Calculated properties

1. zinc-blende GeSi, Co_Si defect, ordered model, charge q = 0, spin moment 1 μ_B: HSE06 (partly with r2SCAN force constants) + T-matrix and Boltzmann transport (remark: the same calculation in r2SCAN missed its lab check; leaves out scattering by the defect's spin or reorientation; rough, as its electronic state depends on the k-points; the real, disordered material conducts heat much less well) defect density threshold for 10% suppression of κ_ph at T = 300 K 7.5e+17 cm⁻³, defect density threshold for 50% suppression of κ_ph at T = 300 K 1.7e+19 cm⁻³
2. CuAu-I ordered InGaAs2 (P-4m2, tetragonal), Re_Ga defect, total magnetic moment 1 μB for q = +1 and 0 μB for q = 0: DFT (r2SCAN) (remark: one charge would lose its carrier to a band; such barriers missed their lab check, and real ones can be far lower) classical electron-capture energy barrier from the crossing of the configuration-coordinate curves, initial charge +1 0.02 eV, Marcus barrier for electron capture in charge state +1 0.02 eV, hole capture barrier E_b (classical, CCD, initial charge state q = 0) 0.26 eV, activation barrier for capture of a hole at charge 0, Marcus model 0.23 eV